Compound; Symmetry; Method; Density [g/cm³]; Energy above competing phases [meV/atom]; Cohesive energy [eV/atom]; States at Fermi level [per eV per atom]
Au2SbI; P-3; r2SCAN+rVV10; 9.32; 93; 3.01; 0.21